Crystal	Symmetry	Case	experiment	Functional	Remark	Result
Al2B4N3P3	C222	-	-	DFT-r2SCAN	-	cell parameter a 4.509 angstrom; length of lattice vector b 13.44 angstrom; c-axis lattice parameter 4.053 angstrom
RhGa3	P4_2/mnm	(100) face, 16.2 Å film	-	N12	doubtful: it includes the strain energy of another functional's geometry	surface energy σ 1.52 J/m2
CrRu3	P-6m2	W substituting for Cr, 1 in 9	-	r2SCAN+rVV10	-	substitution energy E_sub -0.31 eV
NpRh3	R-3m	-	-	DFT-PBEsol	-	N(E) within ~0.4 eV of E_F 2.078 states/eV per atom; spin polarization ratio near the Fermi energy 63.07 %; G_Hill 79.74 GPa; Young's modulus (Voigt–Reuss–Hill average) 214.3 GPa; elastic stiffness c11 336.9 GPa; elastic stiffness c12 175.7 GPa
Co2B	I4/mcm	(100) surface, 4.9 Å film	-	HISS	doubtful: it includes the strain energy of another functional's geometry	surface energy σ 1.91 J/m2
ZrNiZn3	P-1	-	-	DFT-r2SCAN	-	cell parameter a 4.001 angstrom; length of lattice vector b 5.946 angstrom; c-axis lattice parameter 6.443 angstrom
Sc4AgCu2Ga	R-3m	(10-10) surface, 6.7 Å film	-	N12	doubtful: it includes the strain energy of another functional's geometry	surface energy σ 1.56 J/m2
BaInSb	Pnma	(100) surface, 8.2 Å film	-	DFT-HSE06	-	vacuum work function 3.33 eV
Sc3Pt2In	P4/mmm	(101) face, 9.4 Å film	-	DFT-PBEsol	-	N(E) within ~0.2 eV of E_F 0.764 states/eV per atom
Ti4NbNi3Ge4	Pm	palladium dopant on a nickel site (Pd_Ni) (3-fold site), 1 in 6	-	SevenNet-l3i5 (machine-learned potential)	-	substitution energy E_sub -0.17 eV
MgHg4SeTe4	Imm2	(100) face, 4.6 Å film	-	DFT-r2SCAN	-	ionization potential (IP) 5.27 eV
Hf3Co2Zn3	P-62m	(10-10) face, 11.6 Å film	-	DFT-PBEsol	-	vacuum work function 3.93 eV
Ca2Ag4Al5	Fmmm	zinc dopant on an aluminum site (Zn_Al) (site 3 of 3), 1 in 15	-	HSE12s	-	N(E) within ~0.4 eV of E_F 0.280 states/eV per atom
Co2AlSi2	P-3m1	molybdenum dopant on a cobalt site (Mo_Co), 8.33% Mo	-	optB88-vdW	-	N(E) within ~0.4 eV of E_F 0.402 states/eV per atom
Cu2Co2Cl6IBr	P1	-	-	DFT-PBEsol	doubtful	c-axis lattice parameter 7.954 angstrom
HgZn5S3Se3	Pm	phosphorus dopant on a sulfur site (P_S) (next to 2 Hg and 2 Zn), 1 in 6	-	r2SCAN+SOC	doubtful: it includes the strain energy of another functional's geometry	substitution energy E_sub 1.88 eV
IrIn3	Cmcm	-	-	r2SCAN+SOC	-	N(E) within ~0.4 eV of E_F 0.368 states/eV per atom
SrEu2Ag6Si6	Fmmm	-	-	DFT-PBEsol	-	ρ 7.060 g/cm^3; mean nearest-neighbor separation 2.598 angstrom; cell parameter a 6.026 angstrom; length of lattice vector b 10.46 angstrom; c-axis lattice parameter 18.02 angstrom; mean separation ⟨d⟩ between europium and its 16 closest neighbors 3.291 angstrom
Ba3CaGa3	P6_3/mmc	neutral calcium monovacancy (V_Ca), 42-atom cell	-	DFT-r2SCAN	-	average outward displacement of the defect's nearest neighbors 0.013 angstrom; maximum change in position of a host atom 0.510 angstrom
Rh4SiP	R-3m	chlorine dopant on a phosphorus site (Cl_P), 1 in 4	-	optB86b-vdW	-	N(E) within ~0.4 eV of E_F 0.517 states/eV per atom
Cu2InMnSe4	I-42m	gallium dopant on an indium site (Ga_In), 1 in 4	-	MACE-MPA-0 (machine-learned potential)	-	substitution energy E_sub -0.15 eV
Sc10Ga3Bi3	P-62m	neutral bismuth antisite on the gallium site (Bi_Ga), 32-atom cell, from the pure elements	-	DFT-HSE06	doubtful: it includes the strain energy of another functional's geometry	E_form -0.24 eV
AgCo2NiF8	-	slab model of the (010) surface, about 10 Å thick (on the ordered crystal's own axes), with H for the outermost F	-	DFT-r2SCAN	-	magnetic moment per atom 0.62 Bohr magnetons per atom
WRh	P4/mmm	-	WRh (phase not stated): band gap 0 eV (a metal, no gap)	DFT-r2SCAN	-	computed E_gap 0.00 eV